Computed values

Formula; System; Theory; Remark; As 3d5/2 binding energy (referenced to the vacuum level of the adsorbate-free surface, calibrated to one measured line) [eV]
clean (010) surface of β-Ga2O3; "As atom (in AsH2; bonded to 2 H, and to 2 Ga of the surface) of reacted AsH3 (split into AsH2 (on Ga) and H (on O)), surface coverage 0.73 nm⁻²"; r2SCAN ΔSCF on r2SCAN+rVV10 geometries; "its lab check passed, but had no case like this; the surface is metastable, as it has a lower form; its calibration, in a metal, may not carry over; other products may be lower"; 48.32